| compound | symmetry | system | method | εzz (z normal to the (11-20) plane) [%] |
|---|---|---|---|---|
| AuScSe2 | P3m1, #156 | -1.2% (11-20) biaxial strain | GGA-PBEsol | 1.173 |
| AsIn2N | R3m, #160 | +3% (11-20) biaxial strain | GGA-PBE | -2.672 |
| AsMn2P2 | P6_3/mmc, #194 | +1.5% (11-20) biaxial strain | rev-vdW-DF2 | -1.066 |
| delta-Al3Pd2 | - | -3% (11-20) biaxial strain | GGA-PBEsol | 2.391 |
| Cd2SSe | P3m1, #156 | +0.75% (11-20) biaxial strain | GGA-PBEsol | -0.830 |
| InSn | P6_3/mmc, #194 | +1% (11-20) biaxial strain | GGA-PBEsol | -1.552 |
| scandium aluminate | R32, #155 | -1.5% (11-20) biaxial strain | GGA-PBEsol | 1.160 |
| HfO6SnZn2 | R3, #146 | +1.2% (11-20) biaxial strain | GGA-PBEsol | -1.049 |